Calculated properties

Task: estimate the r²SCAN result for rhombohedral Ta7Ir6 in R-3m, no. 166.
Answer: volume-normalised absorption cross-section of a small spherical particle in water over 400–700 nm 9.9 μm²/μm³ and volume-normalised absorption cross-section of a small spherical particle in water over 700–1350 nm 4.4 μm²/μm³

Q: What does r2SCAN+rVV10 shifted to the HSE06 gap give for orthorhombic Au2SnS3 in Cmc21, no. 36?
A: The static index of refraction (electronic only) is 2.60, the high-frequency dielectric constant ε_∞ is 6.78, the refractive index at 589 nm is 2.84, the long-wavelength refractive-index anisotropy is 0.241, the birefringence at 589 nm is 0.226 and the energy at which direct absorption first reaches 1 per micrometre is 2.51 eV.

Task: estimate the r²SCAN result for Fe3Zn2 in P-1.
Answer: relative change in magnetic moment per unit volumetric strain, (dM/M)/(dV/V) 0.56 and bulk modulus 138 GPa

Task: estimate the HSE06 result for monoclinic CaZn2(O2)(PO4)2 in C2/c, no. 15.
Answer: computed energy band gap 3.45 eV